DFT results

formula & space group & system & theory & surface energy σ [J/m²] \\
\hline
MnPtGe & P$\bar{6}$m2, No. 187 & (11$\bar{2}$0) surface plane, thickness t = 10.6 Å & PBEsol & 1.51 \\